Calculated properties

When Mg4Pd15Cu [P4/mmm] is calculated with r2SCAN, the DOS(E_F) is 0.97 per eV per atom. When Hf2Ni9Te [P4/mmm] is calculated with r2SCAN, the DOS(E_F) is 0.37 per eV per atom. We ran r2SCAN on WMo4Al [C2/m] and found that its DOS(E_F) is 0.50 per eV per atom. We ran r2SCAN on cubic ScMgNiRh [F-43m] and found that its DOS(E_F) is 0.37 per eV per atom. We ran r2SCAN on orthorhombic Fe5Al3 [Cmmm] and found that its DOS(E_F) is 0.66 per eV per atom. We ran r2SCAN on tetragonal Sr4HgTl3 [I4/mmm] and found that its DOS(E_F) is 0.58 per eV per atom. We ran r2SCAN on tetragonal Ti3CrIr2 [P4/mmm] and found that its DOS(E_F) is 0.54 per eV per atom. When tetragonal YSe2 [P4/nmm] is calculated with r2SCAN, the DOS(E_F) is 0.13 per eV per atom.